Computed values

formula	space group	functional	result
tetragonal C₂₄H₂₀BNa	I4̄2m, no. 121	HSE06	calculated lowest direct bandgap 4.83 eV; calculated band gap with SOC 4.71 eV
triclinic yttrium ruthenium chloride Y₆RuCl₁₀	P1̄, no. 2	HSE06	calculated lowest direct bandgap 0.73 eV